DFT results

According to PET-OMat-S (machine-learned potential), a phosphorus dopant on a tellurium site in CuInSTe in Cc, no. 9 (site fraction 1/8) has a substitution energy of 0.46 eV.